Computed values

compound	symmetry	case	theory	calculated electronic band gap [eV]
PtCuPS2	Cmc21	-	r²SCANh	0.6
CaSbO3	C2/m	at the lattice parameters of SrSbO3	DSH	2.7
Hg2PoTe	P4/mmm	+3% uniaxial strain along [110]	r²SCAN+SOC	0.0
ZnAl4As4S	R3m	-	LDA	1.4